third transition state in the aqueous cleavage of the Si-O bond of Si(OH)3-OAl(OH)3⁻ (a cluster model of a silicate of Al) by OH⁻, 3 further explicit waters, etchant at 1 mol/L, associative path; at this point: Si-O breaks; B3LYP-D4/C-PCM (remark: continuum solvation is poor at so high a charge); unsigned wavenumber of the imaginary mode 167 cm⁻¹
transition state for the gas-phase ligand-exchange reaction SiHCl3 + In(CH3)3 → SiCl3CH3 + InH(CH3)2, on the singlet potential energy surface; ωB97X-D3(BJ); imag. freq. (abs. value) 189 cm⁻¹; additional inter-reactant Si–In bond distance 2.86 Å; Si-In MBO (additional reactant–reactant bond) 0.21; net Hirshfeld charge on the first reactant moiety -0.16 e
transition state of the gas-phase ligand exchange Pt(CH3)3Cp + Al(CH3)3 → Pt(CH3)4 + Al(CH3)2Cp, on the singlet potential energy surface; ωB97X-D3(BJ); imag. freq. (abs. value) 111 cm⁻¹; net Hirshfeld charge on the first reactant moiety 0.25 e
the transition state of the gas-phase protolysis NiCl2 + PH3 → Ni(PH2)Cl + HCl, triplet path; ωB97X-D3(BJ); imag. freq. (abs. value) 617 cm⁻¹; net Hirshfeld charge on the first reactant moiety -0.06 e; total spin population on the atoms of the first reactant 1.84
transition state of the gas-phase protolysis Hf(N(CH3)2)4 + (CH3)3CNH2 → Hf((CH3)3CNH)(N(CH3)2)3 + HN(CH3)2, on the singlet potential energy surface; ωB97X-D3(BJ); imag. freq. (abs. value) 1297 cm⁻¹; additional inter-reactant Hf–H bond distance 2.29 Å; Hf-H MBO (additional reactant–reactant bond) 0.14; net Hirshfeld charge on the first reactant moiety 0.02 e
transition state of the gas-phase oxygen transfer Ir(Me-amd)(CO)2 + N2O → IrO(Me-amd)(CO)2 + N2, singlet path; Me-amd: N,N'-dimethylacetamidinate; ωB97X-D3(BJ) (remark: spin-contaminated); imag. freq. (abs. value) 636 cm⁻¹; net Hirshfeld charge on the first reactant moiety 0.35 e; absolute value of the total spin population summed over the first reactant's atoms 0.57
transition state for the gas-phase ligand-exchange reaction MoO2I2 + Al(C2H5)3 → MoO2(C2H5)I + Al(C2H5)2I, on the singlet potential energy surface; ωB97X-D3(BJ); imag. freq. (abs. value) 94 cm⁻¹; additional inter-reactant O–Al bond distance 1.98 Å; O-Al MBO (additional reactant–reactant bond) 0.39; net Hirshfeld charge on the first reactant moiety 0.20 e
transition state of the gas-phase oxidative addition Ir(Me-amd)(CO)2 + SiH2Cl2 → IrH(Me-amd)(SiHCl2)(CO)2, singlet path; Me-amd: N,N'-dimethylacetamidinate; ωB97X-D3(BJ); imag. freq. (abs. value) 137 cm⁻¹; net Hirshfeld charge on the first reactant moiety 0.15 e
transition state of the gas-phase abstraction Cu(P(CH3)3)(acac) + OH → Cu(P(CH2)(CH3)2)(acac) + H2O, doublet path; acac: acetylacetonate; ωB97X-D3(BJ); imag. freq. (abs. value) 279 cm⁻¹; additional inter-reactant Cu–O bond distance 2.18 Å; Cu-O MBO (additional reactant–reactant bond) 0.30; net Hirshfeld charge on the first reactant moiety 0.11 e; total spin population on the atoms of the first reactant 0.96
transition state for the oxidative addition reaction Mo(CH2CHCHCH2)2 + H2O → MoH(CH2CHCHCH2)2(OH) in the gas phase, triplet PES; ωB97X-D3(BJ); imag. freq. (abs. value) 522 cm⁻¹; net Hirshfeld charge on the first reactant moiety 0.14 e; total spin population on the atoms of the first reactant 1.29
transition state for the gas-phase ligand-exchange reaction MoO2F2 + SiCl4 → MoO2ClF + SiCl3F, on the singlet potential energy surface; ωB97X-D3(BJ); imag. freq. (abs. value) 60 cm⁻¹; net Hirshfeld charge on the first reactant moiety 0.01 e
saddle point for the gas-phase SnClI3 + HI → SnI4 + HCl protonolysis reaction, on the singlet potential energy surface; ωB97X-D3(BJ); imag. freq. (abs. value) 644 cm⁻¹; net Hirshfeld charge on the first reactant moiety 0.01 e
transition state of the gas-phase abstraction Rh(Me-amd)(CO)2 + CH3 → Rh(CH3NC(CH3)NCH2)(CO)2 + CH4, doublet path; Me-amd: N,N'-dimethylacetamidinate; ωB97X-D3(BJ); imag. freq. (abs. value) 1536 cm⁻¹; net Hirshfeld charge on the first reactant moiety 0.04 e; total spin population on the atoms of the first reactant 0.44
TS1 for aqueous HF2⁻/NH4⁺ cleavage of the Si-N bond in the silicon nitride cluster Si(NH2)F2-NHSiH3, 3 further explicit waters, etchant at 1 mol/L, its parts already together, associative path; at this point: Si-F forms; B3LYP-D4/C-PCM; unsigned wavenumber of the imaginary mode 78 cm⁻¹
transition structure for gas-phase silyl-group transfer between SiH2I2 and SiH2Cl2 to form SiHCl2SiHI2 and H2, on the singlet potential energy surface; ωB97X-D3(BJ); imag. freq. (abs. value) 1257 cm⁻¹; additional inter-reactant H–Si bond distance 1.61 Å; H-Si MBO (additional reactant–reactant bond) 0.36; net Hirshfeld charge on the first reactant moiety -0.04 e
transition state of the gas-phase abstraction MoH2(EtCp)2 + NH2 → MoH(EtCp)2 + NH3, along the doublet reaction coordinate; ωB97X-D3(BJ); imag. freq. (abs. value) 114 cm⁻¹; net Hirshfeld charge on the first reactant moiety 0.04 e; total spin population on the atoms of the first reactant 0.14
transition state of the gas-phase oxidative addition Ir(acac)(cod) + SiH2Cl2 → Ir(SiH2Cl)(acac)(cod)Cl, singlet path; acac: acetylacetonate, cod: 1,5-cyclooctadiene; ωB97X-D3(BJ); imag. freq. (abs. value) 73 cm⁻¹; net Hirshfeld charge on the first reactant moiety 0.19 e
the transition state of the gas-phase ligand exchange SiHBr3 + SiH4 → SiH2Br2 + SiH3Br, singlet path; ωB97X-D3(BJ); imag. freq. (abs. value) 254 cm⁻¹; Si–Si distance (additional bond between the reactants) 2.93 Å; MBO(Si–Si) for the extra bond between the two reactants 0.20; net Hirshfeld charge on the first reactant moiety -0.11 e
transition state of the gas-phase abstraction Ni(tmeda)Cl2 + F → Ni(CH3N(CH3)CH2CHN(CH3)CH3)Cl2 + HF, doublet path; tmeda: tetramethylethylenediamine; ωB97X-D3(BJ) (remark: spin-contaminated); imag. freq. (abs. value) 246 cm⁻¹; additional inter-reactant Ni–F bond distance 1.95 Å; Ni-F MBO (additional reactant–reactant bond) 0.42; net Hirshfeld charge on the first reactant moiety 0.33 e; total spin population on the atoms of the first reactant 1.02
transition state 3 in the aqueous-phase Si–Ge scission of the SiGe model cluster SiH(GeH3)F-GeH3 by HF, 3 further explicit waters, etchant at 1 mol/L, associative path; at this point: H transfer; B3LYP-D4/C-PCM; unsigned wavenumber of the imaginary mode 500 cm⁻¹
first transition state in the aqueous cleavage of the Sn-O bond of Sn(OH)3-OGa(OH)2(H2O) (a cluster model of an oxide of In, Ga, Zn or Sn, such as IGZO or ITO) by oxalic acid, 3 further explicit waters, etchant at 1 mol/L, a path on which the metal first binds the new group; at this point: Sn-O forms; B3LYP-D4/C-PCM; unsigned wavenumber of the imaginary mode 50 cm⁻¹
the transition state of the gas-phase ligand exchange Ta((CH3)3CN)(N(CH3)2)3 + BH3 → TaH((CH3)3CN)(N(CH3)2)2 + BH2N(CH3)2, singlet path, step 2 of 2; ωB97X-D3(BJ); imag. freq. (abs. value) 98 cm⁻¹; additional inter-reactant Ta–B bond distance 3.06 Å; Ta-B MBO (additional reactant–reactant bond) 0.16; net Hirshfeld charge on the first reactant moiety 0.20 e
the transition state of the gas-phase reaction MoOCl4 + Si(OCH3)(OSiH3)3 → Mo(OSi(OSiH3)3)(CH3O)Cl4, singlet path; second reactant: a molecular model of a methoxy group; surface modeled: silica; ωB97X-V; imag. freq. (abs. value) 75 cm⁻¹; net Hirshfeld charge on the first reactant moiety 0.02 e
the transition state of the gas-phase protolysis Ga(C2H5)2Cl + HCl → Ga(C2H5)Cl2 + C2H6, singlet path; ωB97X-D3(BJ); imag. freq. (abs. value) 1025 cm⁻¹; net Hirshfeld charge on the first reactant moiety 0.04 e